When the 180° DW on (010) in o-Hf0.5Zr0.5O2 (Pca21) (with the tetragonal pattern kept and the polar layers shifted by half a cell, cations ordered in planes that alternate along a) is calculated with DFT-PBEsol (remark: not checked against measurements), the areal energy density of the domain wall is 319.7 mJ/m², the barrier for rigid one-step wall motion, O staying in its cation tetrahedron is 90.2 mJ/m² and the difference in polarization between the two sides of the wall, O staying in its cation tetrahedron is 109.0 μC/cm2.